Calculated properties

With HSE, we obtain for Sr2YO3 in No. 164 (P-3m1 order with 33% unlike pairs) a calculated band gap of 0.00 eV.